K9Al3H4F14 (P21/c, no. 14) by hybrid DFT (HSE06) → computed energy band gap 5.11 eV
ThTi2O6 (C2/m, no. 12) by hybrid DFT (HSE06) → computed direct gap E_g^dir 4.95 eV
ordered Ba0.5Ca0.5Sn (Pmmn, no. 59) by DFT (r2SCAN) → volume per atom 35.0 Å3/atom
Sc3Ni7B2 (P63/mmc) by DFT (PBEsol) → net magnetization 0.00 μ_B/atom